At the DFT (r2SCAN) level, WFeB4 [P-6m2] shows a W 5d projected DOS at the Fermi level (states/eV per W atom) of 0.35, a Fe 3d projected DOS at the Fermi level (states/eV per Fe atom) of 0.60 and a B 2p projected DOS at the Fermi level (states/eV per B atom) of 0.079.